Calculated properties

Task: estimate the GGA-PBEsol result for gallium on the silicon site in CGeSiSn (R3m) (1 out of 7).
Answer: density of states within about 0.4 eV of the Fermi energy 0.111 states/eV per atom

Task: estimate the revTPSS result for C3GeSi4 (P-43m) (remark: doubtful).
Answer: density of states within about 0.4 eV of the Fermi energy 0.131 states/eV per atom

Task: estimate the r²SCAN result for a neutral C interstitial in Cu (Fm-3m) (27-atom cell).
Answer: density of states within about 0.4 eV of the Fermi energy 0.304 states/eV per atom

Task: estimate the r²SCAN result for GeSi2C2Sn (P3m1).
Answer: density of states within about 0.4 eV of the Fermi energy 0.088 states/eV per atom

Q: What does DFT-LDA give for Hf3W3C5 (Cm)?
A: The density of states within about 0.4 eV of the Fermi energy is 0.352 states/eV per atom.

Task: estimate the DFT-LDA result for Al5CuMo2 (P4/mmm).
Answer: density of states within about 0.4 eV of the Fermi energy 0.190 states/eV per atom

Q: What does PBE+D3(BJ) give for chlorine on the sulfur site (site 2 of 3) in NbS3TeW (P3m1) (1 out of 12) (remark: doubtful)?
A: The density of states within about 0.4 eV of the Fermi energy is 0.398 states/eV per atom.

Task: estimate the optB88-vdW result for a neutral Ti vacancy in HfTiPtSe6 (P3m1) (36-atom cell).
Answer: density of states within about 0.4 eV of the Fermi energy 0.293 states/eV per atom

Q: What does DFT-LDA give for CHf2N5Zr4 (C2/m)?
A: The density of states within about 0.4 eV of the Fermi energy is 0.297 states/eV per atom.

Task: estimate the r²SCAN result for ordered Zr0.4Ti0.6 (Cm) (remark: doubtful: the average over energy may be far from the value at the Fermi level itself, and can even change the other way).
Answer: density of states within about 0.4 eV of the Fermi energy 1.095 states/eV per atom

Q: What does GGA-PBEsol give for AlCoMnSi (F-43m) (remark: doubtful)?
A: The density of states within about 0.4 eV of the Fermi energy is 0.706 states/eV per atom.

Task: estimate the GFN1-xTB (tight binding) result for a neutral vacant silicon site (next to 4 Ge) in CGe5Si2 (P3m1) (-0.5% biaxial strain in the (0001) plane of the ordered structure, 32-atom supercell).
Answer: density of states within about 0.4 eV of the Fermi energy 0.240 states/eV per atom

Q: What does optB88-vdW give for antimony on the tin site (site 1 of 2) in MoS8Sn2W (Pmm2) (1 out of 4)?
A: The density of states within about 0.4 eV of the Fermi energy is 0.350 states/eV per atom.

Q: What does DFT-LDA give for Ge5Sn (P3m1)?
A: The density of states within about 0.4 eV of the Fermi energy is 0.083 states/eV per atom.

Q: What does GGA-PBE give for aluminum on the silicon site (next to 2 Ge, 1 Pd and 5 Pt) in GePdPt3Si3 (Pm) (with 16.7% aluminum)?
A: The density of states within about 0.4 eV of the Fermi energy is 0.241 states/eV per atom.

Task: estimate the GFN1-xTB (tight binding) result for substitutional indium in β-tin elemental silicon (with 2.08% indium).
Answer: density of states within about 0.4 eV of the Fermi energy 0.520 states/eV per atom